Computed values

- Au5Ca2InPd2 [P4/mbm, No. 127]: DFT (r2SCAN) DOS at the Fermi level 0.29 per eV per atom
- Sc12RuAl3 [P4/mmm]: DFT (r2SCAN) DOS at the Fermi level 0.77 per eV per atom
- Ba2GaSn3Zn4 [P-4m2, No. 115]: DFT (r2SCAN) DOS at the Fermi level 0.31 per eV per atom
- AlAu5Mg4 [P4/mmm, No. 123]: DFT (r2SCAN) DOS at the Fermi level 0.25 per eV per atom